Calculated properties

monoclinic TaNbO<sub>5</sub> in Cc, evaluated at temperature T = 300 K by r2SCAN meta-GGA -> median free path (heat carriers) 12 nm, median speed (heat carriers) 2.6 km/s, median lifetime (heat carriers) 3.9 ps
triclinic TiTaV<sub>2</sub>O<sub>6</sub> in P1, evaluated at temperature T = 600 K by r2SCAN+U -> median free path (heat carriers) 36 nm, median speed (heat carriers) 3.3 km/s, median lifetime (heat carriers) 8.8 ps
orthorhombic PtF<sub>4</sub> in Fdd2, evaluated at temperature T = 300 K by r2SCAN meta-GGA -> median free path (heat carriers) 27 nm, median speed (heat carriers) 1.7 km/s, median lifetime (heat carriers) 14 ps
rhombohedral TaSb<sub>3</sub>S<sub>8</sub> in R-3m, evaluated at temperature T = 300 K by r2SCAN+rVV10 -> median free path (heat carriers) 38 nm, median speed (heat carriers) 2.7 km/s, median lifetime (heat carriers) 18 ps